Computed values

Within HSE06 on r²SCAN geometries, an O atom (bonded to 2 In and 2 Ga; 3.09 Å from the defect) at an O vacancy (charge 0; the missing O was bonded to 1 Ga and 3 Zn; nearest metals Ga at 1.5 Å, Zn at 1.5 Å, Zn at 2.6 Å, Zn at 2.7 Å and Ga at 3.6 Å) in amorphous InGaZnO4 (remark: such values missed their lab check; a learned potential made the glass; the sign means little, as η is near 1) is found to have a C_Q (e²qQ/h) of ¹⁷O of 2.07 MHz.